Crystal & Symmetry & Case & Method & net magnetization [Bohr magnetons per atom] \\
\hline
ZnNi2O4 & Fd-3m & +2% biaxial strain in the (111) plane, other dimensions held & PBEsol & 0.29 \\